DFT-r2SCAN gives O on P's site next to interstitial H in zinc-blende GaP (F-43m) (charge +2, Cs symmetry, local vibrational mode: the 2nd highest of 4, a bend or wag of H across its bond to O) a harmonic vibrational wavenumber of 989 cm-1, an ω_harm (64-site cell, 1 k-point) of 999 cm-1, a harmonic frequency with the defect's H replaced by D of 716 cm-1 and a ¹⁸O-labelled mode wavenumber in the harmonic approximation (label replacing the ¹⁶O of the defect) of 987 cm-1.

DFT-PBEsol gives Ce-alloyed polar Pca2₁ Hf0.5Zr0.5O2 with Ce on 12.5% of cation sites (biaxially strained (+2%) (111) film, single Hf14Zr14Ce4O64 SQS, coherent polarization reversal, O-crossing path through Pbcm (cation planes traversed)) (remark: not checked against measurements) a ferroelectric switching energy barrier of 159.4 meV per formula unit, an energy of the polarization-reversed state with respect to the starting state, for a fixed dopant arrangement of -7.3 meV per formula unit and a spontaneous polarization P_s (half the switched charge along c) of 74.6 μC/cm².

DD-PBE0 on HSE06 geometries gives Re incorporated on the Ga sublattice in β-Ga2O3 (charge +2, spin 1, on the Ga site with 6 O at a mean 2.00 Å, about C1 symmetry, nucleus: Ga with 6 O at 1.90 to 2.18 Å, 3.14 Å from the atom with the most spin) (remark: the isotropic part lacks core polarization) an A_iso(⁶⁹Ga) of 61.4 MHz and a ⁶⁹Ga anisotropic hyperfine parameter b (A∥ = a + 2b) of 2.01 MHz.

r2SCAN+rVV10 gives the reaction N-Al(NH2)(OiPr)* + NH3 → N-Al(NH2)2* + iPrOH (co-reactant's ligand exchange; following N-H* + AlMe2(OiPr) → N-AlMe(OiPr)* + CH4 and then N-AlMe(OiPr)* + NH3 → N-Al(NH2)(OiPr)* + CH4; the grafted Al is bonded to one N and two NH2 of the surface) on β-Si3N4(0001) surface with 6.0 NH2/nm² and 6.0 NH/nm² (1.50 nm² surface cell) (remark: this method missed its lab check on barriers; other bonds change too) an E(TS) − E(adsorbed reactants) of 1.64 eV.

DFT-r2SCAN predicts that an O atom (bonded to 2 In and 1 Zn; 3.51 Å from the defect) at an O vacancy (charge 0; the missing O was bonded to 4 In; nearest metals In at 1.8 Å, In at 1.9 Å, In at 2.3 Å, In at 2.8 Å and Zn at 3.8 Å) in amorphous 3:1:1 indium-gallium-zinc oxide (remark: such values missed their lab check; a learned potential made the glass; the structure isn't a minimum in HSE06; includes a lasting rearrangement of the glass) has an electric quadrupole coupling constant C_Q of the O-17 nucleus of 5.68 MHz and a η (EFG) of 0.44.

ωB97M-V//ωB97X-D3(BJ) predicts that the gas-phase oxidative addition RhCp(CO) + H2S → RhHCp(SH)(CO) (remark: this method missed its lab check on transition metals' reaction enthalpies) has a 298 K reaction enthalpy of -146.4 kJ mol⁻¹, a molar Gibbs energy change on reaction at 100 °C and a pressure of 1 bar of -87.6 kJ mol⁻¹, a molar Gibbs energy change on reaction at 200 °C and a pressure of 1 bar of -71.6 kJ mol⁻¹, a molar Gibbs energy change on reaction at 300 °C and a pressure of 1 bar of -55.8 kJ mol⁻¹ and a molar Gibbs energy change on reaction at 400 °C and a pressure of 1 bar of -40.1 kJ mol⁻¹.

ωB97M-V/SMD//B3LYP-D4 with 12 explicit outer waters predicts that the aqueous half-reaction [TiCl(OH)(H2O)4]²⁺ + H⁺ + e⁻ ⇌ [TiCl(H2O)5]²⁺ (remark: the method's mean absolute error on like measurements is 0.19 V) has an E° vs SHE of 0.39 V.

RPBE//rev-vdW-DF2 gives the reaction Ti(N(CH3)2)4* → Ti(N(CH3)2)3* + N(CH3)2* on Si-terminated C54-TiSi2(111) precovered with 3.9 N(CH3)2 per nm² (1.82 nm² surface supercell) (remark: the search may have missed a lower arrangement of the layer; it binds differently on the clean surface) a coverage-induced shift of the transition-state energy from its clean-surface value, both relative to the gas phase of 3.11 eV.

DFT-r2SCAN gives cleavage on the (11-20) plane of SiO2 (P3121) (α-quartz structure, a corrugated cut whose sides interlock by 1.05 Å, with O outermost on both sides) (remark: may depend on the slab's thickness) an energy per unit area to pull the two halves far apart without relaxation of 7.599 J m-2.

PBE0-D3(BJ)//ωB97X-D3(BJ) gives the reactant complex of the gas-phase oxidative addition Rh(acac) + HF → RhH(acac)F (triplet; acac: acetylacetonate) (remark: not checked against measurements; a ground state's spin is unsure) a H_rel (298 K, separated reactants as zero) of -45.1 kJ mol⁻¹.

DFT-r2SCAN predicts that a vacant oxygen site near the boundary between the Al2O3 overlayer and arsenic-terminated GaAs(001) (2.2 Å into the amorphous Al2O3 from interface 1, the upper As-terminated (001) face of GaAs against Al2O3, total charge +1, reaction: H in the O vacancy → the vacancy + H on a nearby anion) (remark: one path at one site in one model; more than one step, with one saddle converged; only H's modes are counted; not checked against measurements) has a zero-point energy of the transition state minus that of the reactant state, with hydrogen of -0.075 eV, a ΔZPE of the forward barrier for D of -0.053 eV, a ΔZPE‡_rev (H) of -0.180 eV, a zero-point contribution to the barrier of the back reaction with deuterium of -0.127 eV, a ΔZPE of reaction for H of 0.105 eV and a reaction ZPE change, products minus reactants, with D of 0.074 eV.

RPBE on rescaled rev-vdW-DF2 geometries gives Ta(110) with one top-layer Ta atom replaced by Zr (remark: the same calculation in rev-vdW-DF2 missed its lab check on pure metals) a formation energy of substitutional Zr on the Ta site (referenced to the elemental solids) of -0.38 eV and an energy of the impurity at this site relative to the same kind of site 4.6 Å deep (negative means more stable here) of -0.89 eV.

PBEsol ΔSCF on r2SCAN+rVV10 geometries predicts that a surface Ti atom (bonded to 5 N, and to Ga of the adsorbate; level with the adsorbate-free surface's top heavy atom) beside the adsorbed product of the step GaMe3 → GaMe2* + Me* on bare TiN(100) (coverage 0.86 per nm²) (remark: its lab check passed, but had no case like this; the program warned about the relaxation's electronic state; the product may have lower forms) has a ΔBE(Ti 2p3/2) vs. the substrate peak of -0.06 eV.

PBEsol ΔSCF on r2SCAN+rVV10 geometries predicts that a Ti atom (in C6H18N3Ti; bonded to 3 N, and to 3 Pd of the surface) of the adsorbed product of the step Ti(NMe2)4 → Ti(NMe2)3* + NMe2* on bare Pd(111) surface (areal coverage of 0.95 per square nanometer) (remark: not checked against measurements; the product may have lower forms; less sure for a transition metal in a compound) has a core-level Ti 2p3/2 binding-energy shift (relative to Ti bonded to 4 N in gaseous Ti(NMe2)4, after adding the adsorbate-free surface's work function) of 0.00 eV.

DFT-r2SCAN predicts that off-center O on the Pt site in Pt2Si (I4/mmm) (remark: not checked against measurements) has a formation energy relative to the most stable O site in the extreme Pt-rich limit, where a native defect has zero formation energy of 0.03 eV.

HSE06 on r2SCAN geometries gives rutile GeO2 (P42/mnm) with F on 3.12% of the O sites (2.2×10²¹ cm⁻³) (periodic array of neutral dopants, at the undoped r2SCAN lattice, no spin-orbit coupling) (remark: this method missed its lab check) a m_opt,∥c (undoped host, RBA, matched electron concentration) of 0.464 m0 and an optical effective mass for E ⊥ c (pure host, rigid bands, equal electron count) of 0.572 m0.